First-principles data

formula	space group	case	method	remark	²⁹Si isotropic hf coupling (A_xx + A_yy + A_zz)/3 [MHz]	anisotropic part b of the silicon-29 hyperfine interaction (where A∥ = a + 2b) [MHz]
4H-silicon carbide	-	B_C–B_C center, 4H polytype, charge -1, spin 1/2, on the quasi-cubic site of C and the quasi-cubic site of C, about Cs symmetry, nucleus: Si with 4 C at 1.88 to 1.89 Å, 4.78 Å from the atom with the most spin, mean of 2 alike	PBEsol on HSE06 geometries	the isotropic part lacks core polarization	-5.75	-1.56
silicon-I	-	W_Si, charge 0, spin 1, about Td symmetry, nucleus: Si with 4 Si at 2.36 Å, 4.53 Å from the atom with the most spin, mean of 12 alike	PBEsol on HSE06 geometries	the isotropic part lacks core polarization	0.89	-0.17
alpha-quartz silica	-	Fe_Si, charge -2, spin 2, about C2 symmetry, nucleus: Si with 4 O at 1.56 to 1.65 Å, 3.11 Å from the atom with the most spin, mean of 2 alike	HSE06	the isotropic part lacks core polarization	-4.19	-0.53
β-silicon nitride	-	N_Si, charge 0, spin 1/2, about C1 symmetry, nucleus: Si with 4 N at 1.71 to 1.77 Å, 2.63 Å from the atom with the most spin	r²SCAN on HSE06 geometries	the isotropic part lacks core polarization	-33.0	-2.49
zinc-blende SiGe	-	Si_i, an ordered alloy, charge -1, spin 1/2, about C1 symmetry, nucleus: Si with 3 Ge at 2.34 to 2.56 Å and 1 Si at 2.46 Å, part of the defect, 2.55 Å from the atom with the most spin	DD-PBE0 on HSE06 geometries	the state is in doubt; probably depends on the cell's size; the isotropic part lacks core polarization	-10.9	-16.4
Si2N2O	Cmc21	vacancy of O, charge -1, spin 1/2, about C1 symmetry, nucleus: Si with 3 N at 1.79 to 1.83 Å and 1 Si at 2.38 Å, 2.38 Å from the atom with the most spin	DD-PBE0 on HSE06 geometries	the isotropic part lacks core polarization	0.73	-17.7